* zinc-blende InP, P_In-Mg_In complex, charge -1, atom: P with 3 In at 2.52 to 2.53 Å, 2.3 Å from the defect: PBEsol ΔSCF on r2SCAN geometries (remark: such values missed their lab check, which had only other elements; one k-point can split like atoms by about 0.3 eV) P 2p BE shift vs. pristine crystal -0.76 eV
* zinc-blende GaP (space group F4̄3m, cubic), Hᵢ-V_Ga complex, charge -2, atom: P with 1 H at 1.42 Å and 3 Ga at 2.36 Å, 1.4 Å from the defect: r2SCAN ΔSCF (remark: such values missed their lab check, which had only other elements; one k-point can split like atoms by about 0.3 eV) P 2p BE shift vs. pristine crystal -0.14 eV, initial-state contribution to the P 2p core-level shift relative to the perfect crystal -0.35 eV, core-hole screening component of the phosphorus 2p XPS chemical shift vs. the defect-free crystal 0.21 eV